DFT results

TeAsF in P3m1, no. 156 by LDA (remark: doubtful) => mean high-frequency relative permittivity 12.29, n_∞ (orientational average) 3.506